## ordered Cs0.5K0.5ZnSb0.75P0.25 [Cm]
DFT-HSE06 results
remark: doubtful: it includes the strain energy of another functional's geometry
energy of mixing from CsKZn2Sb2 and CsKZn2P2 in the P-3m1 structure: 25.15 meV/atom